1. ScVCo (Imma): r2SCAN paramagnetic Curie–Weiss temperature -103 K
2. La6Ga2Sn (Immm): r2SCAN elastic anisotropy index Aᵁ 0.50
3. Li2FePd3O8 (R-3m): HSE06 computed energy band gap 0.13 eV
4. CoRh4Ir5 (P4/mmm): r2SCAN + SOC magnetocrystalline anisotropy K 0.58 MJ/m³, magnetic anisotropy energy (MAE) 0.50 meV per magnetic atom
5. F-43m BAs(110) on I4mm Pb2ZrTiO6(100) [perovskite (110)]: r2SCAN+rVV10 work of separation per unit area 1.59 J m-2, interfacial dipole 1.83 eV
6. bilayer with WS2 on top of BiTeCl: r2SCAN+rVV10 with HSE06 band edges (remark: unreliable, as it has next to no gap) Ec(top layer) - Ec(bottom layer) 2.016 eV
7. RhPd2Pt2 (R-3m): r2SCAN + SOC orbital moment μL of Rh for spins parallel to the c axis 0.071 Bohr magnetons, orbital moment μL of Pd for spins parallel to the c axis 0.038 Bohr magnetons, orbital moment μL of Pt for spins parallel to the c axis 0.077 Bohr magnetons, orbital magnetic moment of rhodium with spins along the a axis 0.034 Bohr magnetons, orbital magnetic moment of palladium with spins along the a axis 0.021 Bohr magnetons, orbital magnetic moment of platinum with spins along the a axis 0.107 Bohr magnetons
8. monoclinic Li4Ba3Sn8 (C2/m, No. 12), electrons in the conduction band: HSE06 + SOC maximum PF/τ at room temperature 7.6 ×10¹⁰ W/(m K² s)
9. P6/mmm SrAg5(11-21) on P3221 SiO2(10-10): r2SCAN+rVV10 with HSE06 band edges (remark: this method failed a lab check: a barrier's change between two metals on one substrate) Ec − EF at the interface 3.01 eV, EF − Ev at the interface 4.86 eV
10. Na3Y(CO3)3 (Ama2), at 300 K: r2SCAN lattice contribution to the thermal conductivity parallel to a 1.5 W/(m·K), phonon thermal conductivity along b 1.3 W/(m·K), lattice part of the thermal conductivity along c 1.3 W/(m·K)
11. monoclinic SrCuSbTe3 (P2_1/m, No. 11), mobile holes (h⁺): HSE06 + SOC thermopower at 600 K for a doping level of 1e+21 cm⁻³ 54 μV K⁻¹
12. orthorhombic cesium dihydrogen arsenate (CsH2AsO4) (Fdd2, No. 43): r2SCAN r.m.s. amplitude of vibration of arsenic parallel to the a axis at 298 K 0.144 Å, As rms displacement from equilibrium along b, ⟨u_b²⟩^(1/2), at 298 K 0.142 Å, square root of the c-axis mean-square displacement (MSD) of As at 298 K 0.135 Å, r.m.s. amplitude of vibration of oxygen parallel to the a axis at 298 K 0.170 Å, O rms displacement from equilibrium along b, ⟨u_b²⟩^(1/2), at 298 K 0.167 Å, square root of the c-axis mean-square displacement (MSD) of O at 298 K 0.176 Å
13. monoclinic Ba8NiAgAu2 (P2/m, No. 10): r2SCAN principal EFG component Vzz at the Au site 4.70 ×10²¹ V/m², Au quadrupolar asymmetry parameter ηQ 0.81, Au NQCC (absolute value) 62.2 MHz, highest NQR transition frequency for Au 34.4 MHz
14. LaAu2Sn (P63/mmc): r2SCAN principal EFG component Vzz at the La site 0.64 ×10²¹ V/m², La NQCC (absolute value) 3.18 MHz, principal EFG component Vzz at the Au site -0.76 ×10²¹ V/m², Au quadrupolar asymmetry parameter ηQ 0.00
15. trigonal SrSnIrO6 (P-31c, No. 163): r2SCAN net magnetic moment μ 0.00 μB/atom
16. YFeGa5 (P4/mmm): r2SCAN Neel temperature 890 K, mean-field ordering temperature 1070 K, paramagnetic Curie–Weiss temperature -501 K, spin-wave bandwidth 360 meV, speed of the fastest magnons 180 km/s
17. monoclinic AgSnO(AsO4) (C2/c, No. 15), Sb dopant on a Sn site (Sb_{Sn}), in equilibrium with the host's decomposition products: r2SCAN with HSE06 band edges (remark: further charges may be stable) energy of defect formation with the Fermi level at the gap centre -0.17 eV
18. orthorhombic SrAg2AuIn (Imm2, No. 44): r2SCAN principal EFG component Vzz at the Au site -19.5 ×10²¹ V/m², Au quadrupolar asymmetry parameter ηQ 0.45
19. monoclinic Pd4AuSn (C2/m, No. 12): r2SCAN principal EFG component Vzz at the Au site 12.1 ×10²¹ V/m², Au quadrupolar asymmetry parameter ηQ 0.16, Au NQCC (absolute value) 160 MHz, highest NQR transition frequency for Au 80.3 MHz
20. Co(SO4)2 (C2/m), at 300 K: r2SCAN+U+rVV10 median MFP of heat-carrying phonons 15 nm, median τ of heat-carrying phonons 3.4 ps
21. tetragonal Zr2Pd2AgAuIn2 (P-4m2, No. 115), 197Au Mössbauer parameters: r2SCAN Au Mössbauer ΔEQ -0.01 mm/s
22. hexagonal ZnWN2 (P6_3mc, No. 186), mobile holes (h⁺): HSE06 + SOC maximum PF/τ at 900 K 14 ×10¹⁰ W/(m K² s)
23. tetragonal Sc2WO6 (P4_2/mnm, No. 136), Zr dopant on a Sc site (Zr_{Sc}), at the chemical potential limit most favorable to the defect: r2SCAN with HSE06 band edges (remark: further charges may be stable) formation energy at the VBM for charge state 0 0.54 eV
24. AgPdRhO4 (Imma), holes: HSE06 + SOC thermopower at 900 K for a doping level of 1e+18 cm⁻³ 488 μV K⁻¹, thermopower at 900 K for a doping level of 1e+19 cm⁻³ 624 μV K⁻¹, thermopower at 900 K for a doping level of 1e+20 cm⁻³ 431 μV K⁻¹, thermopower at 900 K for a doping level of 1e+21 cm⁻³ 237 μV K⁻¹
25. PdPtBi2 (P-3m1): r2SCAN principal EFG component Vzz at the Pt site -9.06 ×10²¹ V/m², Pt quadrupolar asymmetry parameter ηQ 0.00
26. rhombohedral Sb2SiTe4 (R-3m, No. 166): r2SCAN+rVV10 principal EFG component Vzz at the Sb site 1.01 ×10²¹ V/m², Sb quadrupolar asymmetry parameter ηQ 0.00, Sb NQCC (absolute value) 13.2 MHz, highest NQR transition frequency for Sb 3.97 MHz
27. triclinic AuSe6Br2 (P-1, No. 2), 197Au Mössbauer parameters: r2SCAN+rVV10 Au Mössbauer ΔEQ 1.82 mm/s, principal EFG component Vzz at the Au site 15.7 ×10²¹ V/m², Au quadrupolar asymmetry parameter ηQ 0.76
28. chalcopyrite MgGeP2(001)/tetragonal ZnSnP2(100) heterojunction: r2SCAN+rVV10 with dielectric-dependent hybrid r2SCAN band edges (remark: not checked against measurements) Ec(film) - Ec(substrate) 0.10 eV
29. hexagonal W2Fe3Co (P6_3/mmc, No. 194): r2SCAN + SOC magnetocrystalline anisotropy K -7.64 MJ/m³, magnetic anisotropy energy (MAE) -0.91 meV per magnetic atom
30. tetragonal TaAuAl2 (P4/mmm, No. 123), 197Au Mössbauer parameters: r2SCAN Au Mössbauer ΔEQ 3.09 mm/s, principal EFG component Vzz at the Au site 29.2 ×10²¹ V/m², Au quadrupolar asymmetry parameter ηQ 0.00
31. hexagonal Ca2Os2I (P6_3/mmc, No. 194): r2SCAN+rVV10 Os NQCC (absolute value) 180 MHz, highest NQR transition frequency for Os 90.2 MHz
32. rhombohedral Ba2Mg6RhZn (R-3m, No. 166): r2SCAN Mg–Rh nearest-neighbor distance 2.54 Å, Mg–Zn nearest-neighbor distance 2.75 Å, Ba–Mg nearest-neighbor distance 3.72 Å